Calculated properties

gaseous GaMe3(OMe2), name: (dimethyl ether)trimethylgallium by binary-encounter-Bethe (BEB) theory on Hartree-Fock orbitals with an ωB97M-V threshold (remark: not checked against measurements) -> σ_max (total electron-impact ionization) 19.5 Å², electron energy at the peak of the ionisation cross section 76 eV